r²SCAN+D3(BJ) predicts that TaSe2 (R-3m) (+2.25% shear strain between [1-100] and [11-20]) (remark: without LO-TO splitting) has a maximum zone-center phonon frequency (no LO-TO splitting) of 269 1/cm.
PET-OMat-S (machine-learned potential) gives AgNaCu$_2$Se$_2$ (P$\bar{3}$m1) a B$_0$ of 45 GPa.
DFT (r2SCAN) predicts that BaPdCdGa (R3m) (+2% [0001] uniaxial strain, lateral dimensions fixed) (remark: without LO-TO splitting) has a maximum zone-center phonon frequency (no LO-TO splitting) of 164 1/cm.
DFT (r2SCAN) gives Ta$_2$TiSi$_3$C$_6$ (P3m1) an E$_f$ of -0.13 eV atom⁻¹.